Computed values

| Compound | Space group | System | Functional | Result | experiment |
|---|---|---|---|---|---|
| LaBO3 | Pnma | - | r2SCAN | ρ 5.30 g/cm^3; E_coh per atom 7.07 eV/atom | LaBO3 (high-temperature monoclinic, P21/m): density 5.12 g/cm³ (X-ray density) |
| Mg4CdS5 | I4/m, tetragonal | - | r2SCAN+rVV10 | ρ 3.40 g/cm^3; formation energy ΔE_cp relative to the most competing phases 23 meV per atom; E_coh per atom 3.89 eV/atom | - |
| Rb2CuVSe4 | Fddd | - | PBE | ρ 4.03 g/cm^3; E_coh per atom 3.53 eV/atom | - |
| Tl2HfI6 | P4/mnc, tetragonal | - | r2SCAN+rVV10 | ρ 6.38 g/cm^3; formation energy ΔE_cp relative to the most competing phases 21 meV per atom; E_coh per atom 3.15 eV/atom | - |
| Mn5PtGa2O12 | C2/m, monoclinic | - | PBEsol | ρ 6.89 g/cm^3; DOS at E_F 0.27 per eV per atom | - |
| Sr3Co2O6 | C2/m, monoclinic | - | r2SCAN+U | ρ 5.29 g/cm^3; formation energy ΔE_cp relative to the most competing phases 19 meV per atom | - |
| TiIrP | P63mc | - | r2SCAN | ρ 10.20 g/cm^3; formation energy ΔE_cp relative to the most competing phases 210 meV per atom; E_coh per atom 5.98 eV/atom | - |
| Fe3PdN | Pm-3m | - | r2SCAN+rVV10 | ρ 8.49 g/cm^3; formation energy ΔE_cp relative to the most competing phases -42 meV per atom; E_coh per atom 4.98 eV/atom; DOS at E_F 0.65 per eV per atom | - |
| SnTaO2F3 | Cc, monoclinic | treated as non-magnetic | r2SCAN+rVV10 | ρ 6.27 g/cm^3; E_coh per atom 5.75 eV/atom | - |
| K4Nb4V2O17 | P-3m1 | - | r2SCAN+rVV10 | ρ 3.96 g/cm^3; formation energy ΔE_cp relative to the most competing phases 30 meV per atom; E_coh per atom 6.03 eV/atom | - |
| NaMnCrO4 | Imma | - | PBE | ρ 4.16 g/cm^3; formation energy ΔE_cp relative to the most competing phases 22 meV per atom; E_coh per atom 4.92 eV/atom | - |
| Cu2HgAlS4 | I-42m | - | r2SCAN | ρ 5.07 g/cm^3; formation energy ΔE_cp relative to the most competing phases 27 meV per atom; E_coh per atom 3.55 eV/atom; DOS at E_F 0.76 per eV per atom | - |
| CaNi(CO3)2 | R-3, rhombohedral | - | r2SCAN+U | ρ 3.45 g/cm^3; formation energy ΔE_cp relative to the most competing phases 3 meV per atom | - |
| ZnNH (zinc imide) | Pmn2_1, orthorhombic | - | r2SCAN | ρ 3.98 g/cm^3; formation energy ΔE_cp relative to the most competing phases 39 meV per atom | - |
| YMnCu | Imma, orthorhombic | - | r2SCAN | ρ 6.24 g/cm^3; E_coh per atom 3.87 eV/atom; DOS at E_F 0.617 per eV per atom | - |
| Cu2CoO4 | Fd-3m | - | r2SCAN+U | ρ 5.91 g/cm^3; formation energy ΔE_cp relative to the most competing phases 19 meV per atom; DOS at E_F 0.06 per eV per atom | - |